Calculated properties

r2SCAN gives calcium rhodium fluoride (CaRhF7) (P21, No. 4) a relative mass loss Δm/m0 for the first F2 release step of 6.9 %. r²SCAN+U predicts that Rb3CoF6 (rubidium hexafluorocobaltate(III)) (Immm, No. 71) has a relative mass loss Δm/m0 for the first F2 release step of 4.4 %.